First-principles data

## Ba4SnAs4 (space group P42/nmc)
r²SCAN+rVV10 results
density: 5.10 g/cm³
energy above competing phases: 24 meV/atom
cohesive energy: 3.92 eV/atom

## chalcopyrite MgSiP2 (space group I-42d, tetragonal)
HSE06+D3 results
computed band gap: 1.85 eV
measured: band gap 2.03 eV (chalcopyrite)

## RbErZnSe3 (rubidium erbium zinc selenide) (space group Cmcm, orthorhombic)
HSE06 hybrid DFT results
lattice thermal conductivity in its best direction at 300 K by the Boltzmann equation in HSE06: 1.93 W/(m K)

## BiInO4 (bismuth indium oxide) (space group P21/c, monoclinic)
r2SCAN meta-GGA results
computed band gap: 0.19 eV

## BiCuTe2 (space group P3m1), temperature: 600, bands: hse06, doping: 19
Boltzmann transport at a constant relaxation time (r²SCAN's bands fitted to HSE06's, with spin-orbit coupling) results
Seebeck coefficient with 10¹⁹ holes per cm³ at 600 K from the bands alone: 78 μV/K
conductivity mass with 10¹⁹ holes per cm³ at 600 K: 0.18 mₑ
complexity factor with 10¹⁹ holes per cm³ at 600 K: 6.7
peak power factor with holes at 600 K for 10 fs: 32.3 μW/(cm K²)
peak power factor with holes at 600 K for 10 fs along the best axis: 41.3 μW/(cm K²)
ratio of the best axis's peak power factor with holes at 600 K to the worst axis's at that doping: 2.9

## (1 1 2)-oriented intermetallic TaW7 surface (space group P4/mmm, tetragonal)
r2SCAN meta-GGA results
work function: 4.80 eV

## Cu2AlS3 (copper aluminum sulfide) (space group Cc, monoclinic), (1 0 0) facet
r2SCAN meta-GGA results
surface energy: 0.65 J/m²

## Ba6AgO2 (space group C2/c), (100) surface
r2SCAN meta-GGA results
surface energy: 0.21 J/m²